When a (112̄0)-oriented surface of hexagonal-diamond Ge (P6₃/mmc) (H-capped slab of thickness 8.0 Å) is calculated with DFT (PBE), the electron affinity is 2.97 eV.